crystal  space group  system  theory  remark  result
Fe<sub>4</sub>MoTa  P-3m1  (10-10) facet, 4.0 Å thick  PBEsol+SOC  -  density of states within about 0.2 eV of the Fermi level 1.345 states/eV per atom; largest spin moment on one atom 2.271 μB; largest orbital moment on one atom, in size 0.083 μB
Pd<sub>4</sub>NiCoFe<sub>4</sub>Mn<sub>2</sub>  Pmm2  -  DFT-r2SCAN  doubtful: it relaxed to a cell whose proportions differ from the given one's by over 8%  volume 13 Å³/atom
SnPtS2Te2  Pm  -  HSE06+D3  -  lattice constant a 5.859 Å; lattice constant b 3.822 Å; lattice constant c 6.543 Å; β of the conventional cell 91.50 °
W<sub>3</sub>NbS<sub>8</sub>  Pm  two-dimensional crystal, 1 ML  r²SCAN+D3(BJ)  -  mean distance to the nearest neighbour 2.409 Å; height between the outermost atoms 3.126 Å; lattice constant a 3.222 Å; lattice constant b 11.18 Å